DFT results

* Hf3S2SeTe3 [R3], sheet, 1 layer: optB88-vdW (remark: doubtful: it includes the strain energy of another functional's geometry) energy of formation -1.2 eV/atom
* tetragonal CaAu<sub>2</sub>Si<sub>2</sub> [No. 139]: vdW-DF3-opt2 density of states within about 0.2 eV of the Fermi level 0.279 states/eV per atom